InGa3N4(010) [Cm] [wurtzite (11-20)] on GaN(11-20) [P6_3mc]
functional: r2SCAN+rVV10 with HSE06 band edges
valence offset (film less substrate): 0.265 eV
conduction offset (film less substrate): -0.747 eV

Fd-3m ZnGa2O4(110) on R-3m LiCoO2(10-14)
functional: r2SCAN+rVV10 with HSE06 band edges
valence offset (film less substrate): -1.24 eV
conduction offset (film less substrate): -1.07 eV

Ga2O3(10-11) [R-3c] on RuGe(100) [P2_13]
functional: r2SCAN+rVV10 with HSE06 band edges
valence offset (film less substrate): -3.09 eV
conduction offset (film less substrate): 0.997 eV

Li2Se(111) [Fm-3m] on InP(111)B [F-43m], coincidence cell 2
functional: r2SCAN+rVV10 with HSE06 band edges
valence offset (film less substrate): -1.69 eV
conduction offset (film less substrate): 0.605 eV

P42/mnm MgF2(110) on F-43m TbNiSb(110)
functional: r2SCAN+rVV10 with HSE06 band edges
remark: 4f levels left out
valence offset (film less substrate): -7.32 eV
conduction offset (film less substrate): 1.87 eV

Si(110) [Fd-3m] on Na2PtO2(001) [Immm]
functional: r2SCAN+rVV10 with HSE06 band edges
valence offset (film less substrate): 0.208 eV
conduction offset (film less substrate): -1.86 eV

SrSiO3(10-1) [C2/c] on RbBr(100) [Fm-3m]
functional: r2SCAN+rVV10 with HSE06 band edges
valence offset (film less substrate): -0.157 eV
conduction offset (film less substrate): 0.941 eV

F-43m InP(110) on Pca21 HfO2(110)
functional: r2SCAN+rVV10 with HSE06 band edges
valence offset (film less substrate): 2.63 eV
conduction offset (film less substrate): -2.03 eV

Si2N2O(110) [Cmc2_1] on Ba4Sb2O(101) [I4/mmm]
functional: r2SCAN+rVV10 with HSE06 band edges
valence offset (film less substrate): -3.01 eV
conduction offset (film less substrate): 2.69 eV

HfO2(010) [Pbca] on SiO2(10-10) [P3_221]
functional: r2SCAN+rVV10 with HSE06 band edges
valence offset (film less substrate): 0.515 eV
conduction offset (film less substrate): -1.34 eV

LaCuOS(001) [P4/nmm] on Zn2SnO4(001) [Imma] [spinel (100)]
functional: r2SCAN+rVV10 with HSE06 band edges
valence offset (film less substrate): 1.82 eV
conduction offset (film less substrate): 1.86 eV

SrZrO3(110) [Pm-3m] on TiNiSn(110) [F-43m]
functional: r2SCAN+rVV10 with HSE06 band edges
valence offset (film less substrate): -3.40 eV
conduction offset (film less substrate): 0.849 eV

P21/c Ca3WO6(010) on I-42d CuInS2(110)
functional: r2SCAN+rVV10 with HSE06 band edges
valence offset (film less substrate): -2.49 eV
conduction offset (film less substrate): 0.937 eV

Fddd Sc2Te3(001) on F-43m NdPdBi(110)
functional: r2SCAN+rVV10 with HSE06 band edges
remark: 4f levels left out
valence offset (film less substrate): -0.395 eV
conduction offset (film less substrate): -0.279 eV

MoS2(0001) [P6_3/mmc] on GdGaO3(110) [Pnma]
functional: r2SCAN+rVV10 with HSE06 band edges
remark: 4f levels left out
valence offset (film less substrate): 2.13 eV
conduction offset (film less substrate): -2.24 eV

I4/mcm TlSe(100) on F-43m GaAs(111)B
functional: r2SCAN+rVV10 with HSE06 band edges
valence offset (film less substrate): -0.279 eV
conduction offset (film less substrate): -1.06 eV

ZnSe(110) [F-43m] on Si(100) [Fd-3m], coincidence cell 4
functional: r2SCAN+rVV10 with HSE06 band edges
valence offset (film less substrate): -1.18 eV
conduction offset (film less substrate): 0.0480 eV
lab value: the interface of Si with ZnSe: valence band offset = 1.25 eV (Si's edge is the higher, Si overlayer on f substrate, photoemission), conduction band offset = 0.22 eV (ZnSe's edge is the higher, amorphous Si on cleaved ZnSe, photoemission)

F-43m BeSe(110) on P63/mmc MoTe2(0001), fit 2
functional: r2SCAN+rVV10 with HSE06 band edges
valence offset (film less substrate): -1.23 eV
conduction offset (film less substrate): 0.901 eV

Sr2TiO4(001) [I4/mmm] on BaZnOS(010) [Cmcm]
functional: r2SCAN+rVV10 with HSE06 band edges
valence offset (film less substrate): 0.789 eV
conduction offset (film less substrate): 0.946 eV

Ba2OTe(001) [P4/nmm] on GeTe(110) [Fm-3m]
functional: r2SCAN+rVV10 with HSE06 band edges
valence offset (film less substrate): -0.742 eV
conduction offset (film less substrate): 1.39 eV

GeTe(11-20) [R3m] on Ba2CaWO6(112) [I4/m]
functional: r2SCAN+rVV10 with HSE06 band edges
valence offset (film less substrate): 3.76 eV
conduction offset (film less substrate): 0.219 eV

KSmS2(0001) [R-3m] on BaSnF6(11-20) [R-3]
functional: r2SCAN+rVV10 with HSE06 band edges
remark: 4f levels left out
valence offset (film less substrate): 7.39 eV
conduction offset (film less substrate): 2.73 eV

ZnSnP2(110) [I-42d] on CsHgF3(110) [Pm-3m]
functional: r2SCAN+rVV10 with HSE06 band edges
valence offset (film less substrate): 1.75 eV
conduction offset (film less substrate): 1.13 eV

MoO3(100) [Pnma] on Si3N4(10-10) [P31c]
functional: r2SCAN+rVV10 with HSE06 band edges
valence offset (film less substrate): -1.96 eV
conduction offset (film less substrate): -4.90 eV